Calculated properties

ZnMg5O6 [C2/m], Cl atom occupying an O lattice site, site 8j at 0.25 0.17 0.25 by r2SCAN with HSE06 band edges -> donor level (+1/0) above Ev 5.46 eV, donor level (+1/0) below Ec 0.04 eV
Co21Ga2B6 [Fm-3m], (111) surface, ending in Co over 7 Co and, on the other side, ending in Ga over 3 B by r²SCAN -> average surface energy 2.29 J/m^2, directionally averaged mean tensile surface stress f 2.9 N/m
CuMgZnF6 [P42nm], (101) surface, ending in F over Zn, F and F, from the bulk band edges by HSE06 -> EA 4.26 eV
CdTe0.629Se0.371 [F-43m], random alloy by r2SCAN+rVV10 -> average volume per atom 32.1 Å^3/atom
delta′-SrSiO3, Li atom occupying a Sr lattice site, site 4e at 0.22 0.1 0.13 by HSE06 (remark: further charges may be stable) -> donor level (+1/0) above Ev 0.50 eV, donor level (+1/0) below Ec 6.01 eV, acceptor level (0/-1) above Ev 0.83 eV, acceptor level (0/-1) below Ec 5.68 eV
hexagonal perovskite NiBaO3 by r2SCAN+U -> dNN(Ni–O) 1.87 Å, dNN(Ba–O) 2.83 Å
δ-GaSe [P63mc], P atom occupying a Se lattice site, site 2b at 1/3 2/3 0.61 by r2SCAN+rVV10 with HSE06 band edges -> number of unpaired electrons (q = 0) 1, number of unpaired electrons (q = -1) 0.00
GdTl [P4/mmm], (100) surface, ending in half a plane of Gd over Tl by r²SCAN -> perpendicular relaxation of the outermost gadolinium atoms away from the slab's central plane -0.25 Å
Cu2SrO4 [I41/a], Sr self-interstitial by HSE06 (remark: further charges may be stable) -> double donor level (+2/+1) above Ev 0.18 eV, double donor level (+2/+1) below Ec 2.13 eV, donor level (+1/0) above Ev 2.01 eV, donor level (+1/0) below Ec 0.30 eV
(101) RhSi3P3 surface [P21], Si termination above 2 P, from the bulk band edges by HSE06 -> E_vac − E_VBM 5.69 eV
Ni3CoSi4 [P21/m], isolated S solute atom by r²SCAN (remark: it replaces Si) -> solution energy at the solubility limit 1.42 eV, ΔV 1.6 Å³ per solute atom
(110) chalcopyrite GaCuSe2 surface [I-42d], GaCuSe2 termination above GaCuSe2, from the bulk band edges by r²SCAN -> E_vac − E_VBM 5.06 eV
hafnon (HfSiO4), H interstitial by HSE06 -> transition level (+1/-1) above Ev 4.74 eV, transition level (+1/-1) below Ec 2.50 eV
tetragonal HfSrO3, Cl atom occupying an O lattice site, site 4a at 0 0 0.25, in the growth that favours it most by r2SCAN with HSE06 band edges (remark: The perfect crystal gains by a distortion that a defect or a carrier set off in another calculation, so it is probably unstable at 0 K, and these numbers are for the undistorted form) -> formation energy (charge +1, Fermi level at VBM) -2.20 eV, formation energy (charge 0, Fermi level at VBM) 3.51 eV, formation energy (charge -1, Fermi level at VBM) 9.57 eV
CdMg3Te4 [P-43m], N atom occupying a Te lattice site, in the growth that favours it most by r2SCAN+rVV10 with HSE06 band edges (remark: further charges may be stable) -> formation energy (charge +1, Fermi level at VBM) 2.86 eV, formation energy (charge 0, Fermi level at VBM) 2.79 eV, formation energy (charge -1, Fermi level at VBM) 3.17 eV
WC-type MoN [P-6m2], dilute Cr solute by r²SCAN (remark: it replaces Mo; with a chemical potential of 0.0 eV for the replaced atom) -> solution energy relative to the elemental solute -0.56 eV
(001) Rh2CaP2 surface [I4/mmm], Ca termination above P and, on the other side, P termination above 2 Rh by r²SCAN -> average surface energy 0.99 J/m^2, directionally averaged mean tensile surface stress f 1.8 N/m
AlLa3O6 [Cmc21], N atom occupying an O lattice site, site 4a at 0 0.45 0.69 by r2SCAN with HSE06 band edges (remark: further charges may be stable) -> triple donor level (+3/+2) above Ev 1.26 eV, triple donor level (+3/+2) below Ec 4.53 eV, transition level (+2/0) above Ev 1.57 eV, transition level (+2/0) below Ec 4.22 eV, acceptor level (0/-1) above Ev 2.43 eV, acceptor level (0/-1) below Ec 3.37 eV
(010) MgV4O10·4H2O surface [P-1], O termination above O and H by r2SCAN+U -> energy of filled surface states above the top of the valence band 0.36 eV, mean tensile surface stress (τ11 + τ22)/2 0.5 N/m
(010) Zn3HgS4 surface [Pmn21], Zn2S2 termination above S, from the bulk band edges by r²SCAN -> EA 4.45 eV
(001) Rh14Sr5B10 surface [Fmmm], a half layer of Rh termination above Sr by r²SCAN -> mean tensile surface stress (τ11 + τ22)/2 1.9 N/m
alpha-TeO2, H interstitial by r2SCAN with HSE06 band edges -> transition level (+1/-1) above Ev 2.96 eV, transition level (+1/-1) below Ec 1.20 eV
C6H3N2SBr [P-1], N vacancy, site 2i at 0.31 0.73 0.94 by r2SCAN+rVV10 with HSE06 band edges -> donor level (+1/0) above Ev 0.06 eV, donor level (+1/0) below Ec 3.19 eV, acceptor level (0/-1) above Ev 2.56 eV, acceptor level (0/-1) below Ec 0.69 eV
TaRbOBr4 [C2] by r2SCAN+rVV10 -> calculated E_gap 2.54 eV
AgNa3O2 [Ibam], H interstitial, in the growth that favours it most by r2SCAN with HSE06 band edges -> formation energy (charge +1, Fermi level at VBM) 0.62 eV, formation energy (charge 0, Fermi level at VBM) 2.06 eV, formation energy (charge -1, Fermi level at VBM) 4.05 eV
CuSrSbOSe2 [P21/m] by r2SCAN with HSE06 band edges -> n-type doping limit below the CBM 0.97 eV
ZrHfO4 [Pc], complex of a Ta atom occupying a Hf lattice site and the Hf vacancy, an ordered alloy by HSE06 -> total magnetization for charge state q = -1 0 Bohr magnetons, total magnetization for charge state q = -3 0 Bohr magnetons
(101) GaTlTe2 surface [I4/mcm], Te termination above TlGa, from the bulk band edges by r2SCAN+rVV10 -> EA 4.18 eV
PdGeS3 [C2/m], Pd self-interstitial by r2SCAN+rVV10 with HSE06 band edges (remark: further charges may be stable) -> number of unpaired electrons (q = +2) 0.00, number of unpaired electrons (q = +1) 1, number of unpaired electrons (q = 0) 0.00
α-quartz SiO2 [P3221], S on O's site next to a vacancy of Si by HSE06 (remark: S_O(+2) may not be converged; the host may rearrange around S_O(+2)) -> binding energy for (S_O–V_Si)•• from S_O•• + V_Si× (> 0 is attractive) 12.84 eV
Ba2HfSe2S2 [I4/mmm], La on Ba's site by HSE06 -> donor level (+1/0) above Ev 1.41 eV, donor level (+1/0) below Ec 0.00 eV
(010) Hg3MgTe4 surface [Pmn21], MgHgTe2 termination above Hg2Te2 by r2SCAN+rVV10 -> perpendicular relaxation of the outermost tellurium atoms away from the slab's central plane 0.25 Å, perpendicular relaxation of the outermost magnesium atoms away from the slab's central plane -0.73 Å, perpendicular relaxation of the outermost mercury atoms away from the slab's central plane -0.69 Å